When a (001)-oriented GaZrGe surface (I4_1/amd, no. 141) is calculated with DFT-r2SCAN, the surface energy is 1.10 J/m².